First-principles data

* SnCrO₂ in P6₃/mmc, +1.5% biaxial strain in the (11-20) plane: PBEsol+SOC largest spin moment on one atom 2.837 μB, largest orbital moment on one atom, in size 0.037 μB